Computed values

Calculations on Ag3VSeS3 [R3m] with r²SCAN+rVV10 and r²SCAN (remark: signs depend on the cell's orientation) yield a piezoelectric tensor component e15 of -0.05 C m⁻², a piezoelectric tensor component e22 of -0.06 C m⁻², a piezoelectric tensor component e31 of -0.03 C m⁻² and a piezoelectric tensor component e33 of 0.07 C m⁻².